the sodium palladium scandium telluride Na₃Pd₄Sc₃Te₁₄ (space group #160) was studied in r2SCAN+rVV10, where its G equals 20 GPa and its Young's modulus (Y) equals 53 GPa. Within r2SCAN+rVV10, ZnTiN2 (space group P3m1) is found to have a G of 53 GPa and a Young's modulus (Y) of 147 GPa. Within r2SCAN, NbO-type ReN is found to have a G of 201 GPa and a Young's modulus (Y) of 516 GPa. orthorhombic perovskite BiInO₃ (space group #33) was studied in r2SCAN, where its G equals 48 GPa and its Young's modulus (Y) equals 126 GPa. Within r2SCAN, UTaC2 (space group P63/mmc) is found to have a G of 144 GPa and a Young's modulus (Y) of 362 GPa. the scandium hafnium indium nitride ScHf₂InN (space group #123) was studied in r2SCAN, where its G equals 44 GPa and its Young's modulus (Y) equals 119 GPa. the copper tungsten oxide Cu₂WO₄ (space group #36) was studied in r2SCAN, where its G equals 33 GPa and its Young's modulus (Y) equals 90 GPa. intermetallic Co₃Ni₂Al₅ (space group #166) was studied in r2SCAN, where its G equals 113 GPa and its Young's modulus (Y) equals 278 GPa. intermetallic CoNi₄Cu₁₁ (space group #160) was studied in r2SCAN, where its G equals 68 GPa and its Young's modulus (Y) equals 180 GPa. In experiments on TiO2 (phase not stated), the Young's modulus is 290 GPa (ceramic). In experiments on TiO2 (rutile, P42/mnm), the shear modulus is 115 GPa. Within r2SCAN+U, the titanium oxide TiO₂ (space group #139) is found to have a G of 21 GPa and a Young's modulus (Y) of 59 GPa. the copper zinc fluoride CuZnF₅ (space group #14) was studied in r2SCAN+U, where its G equals 21 GPa and its Young's modulus (Y) equals 57 GPa. Measurements on AlAs (F-43m) find a shear modulus of 44 GPa and a Young's modulus of 116 GPa. the aluminum arsenide AlAs (space group #173) was studied in r2SCAN+rVV10, where its G equals 39 GPa and its Young's modulus (Y) equals 98 GPa. La₂Se₂S (space group #62) was studied in r2SCAN+rVV10, where its G equals 30 GPa and its Young's modulus (Y) equals 77 GPa. chalcopyrite BeGeN₂ was studied in r2SCAN, where its G equals 155 GPa and its Young's modulus (Y) equals 373 GPa. Within r2SCAN, RbHfAsS (space group P21/m) is found to have a G of 33 GPa and a Young's modulus (Y) of 81 GPa. Within r2SCAN, LiTi₂Ta₆Nb₁₀C₁₅S₆ (space group #157) is found to have a G of 84 GPa and a Young's modulus (Y) of 207 GPa. the copper scandium titanium sulfide CuScTi₂S₆ (space group #8) was studied in r2SCAN, where its G equals 31 GPa and its Young's modulus (Y) equals 78 GPa. the hafnium gold carbide Hf₂AuC (space group #63) was studied in r2SCAN, where its G equals 66 GPa and its Young's modulus (Y) equals 175 GPa. Li₂Mg₂₂N₇F₂₅ (space group #38) was studied in r2SCAN+rVV10, where its G equals 83 GPa and its Young's modulus (Y) equals 199 GPa. Within r2SCAN, the niobium vanadium oxide Nb₃V₇O₂₀ (space group #8) is found to have a G of 106 GPa and a Young's modulus (Y) of 273 GPa. intermetallic Na₂PdPtIn (space group #10) was studied in r2SCAN+rVV10, where its G equals 20 GPa and its Young's modulus (Y) equals 53 GPa. the chromium iron silicide Cr₁₂FeSi₂₆ (space group #87) was studied in r2SCAN, where its G equals 177 GPa and its Young's modulus (Y) equals 414 GPa. CdF₂·2H₂O (space group #119) was studied in r2SCAN+rVV10, where its G equals 19 GPa and its Young's modulus (Y) equals 52 GPa. As measured, Ge3N4 (γ, spinel, Fd-3m) has a shear modulus of 141 GPa (nanoindentation). Within r2SCAN, Ge₃N₄ (space group #174) is found to have a G of 73 GPa and a Young's modulus (Y) of 175 GPa. the copper chromium oxide CuCrO₄ (space group #14) was studied in r2SCAN+rVV10, where its G equals 35 GPa and its Young's modulus (Y) equals 90 GPa. the hafnium zirconium nitride Hf₆Zr₂N (space group #225) was studied in r2SCAN, where its G equals 54 GPa and its Young's modulus (Y) equals 140 GPa. intermetallic Ta₂Co₃Ru (space group #194) was studied in r2SCAN, where its G equals 66 GPa and its Young's modulus (Y) equals 180 GPa. Within r2SCAN, intermetallic Zr₂MoAl₃ (space group #194) is found to have a G of 81 GPa and a Young's modulus (Y) of 203 GPa. Within r2SCAN, Cs₂W₃O₈F₄ (space group #5) is found to have a G of 18 GPa and a Young's modulus (Y) of 45 GPa. Within r2SCAN, CaLaAlHfO₆ (space group #4) is found to have a G of 97 GPa and a Young's modulus (Y) of 249 GPa. Within r2SCAN, the potassium barium palladium selenide K₅BaPd₉Se₁₂ (space group #42) is found to have a G of 8 GPa and a Young's modulus (Y) of 23 GPa. Within r2SCAN+rVV10, Sr2BeO3 (space group Cmce) is found to have a G of 56 GPa and a Young's modulus (Y) of 145 GPa.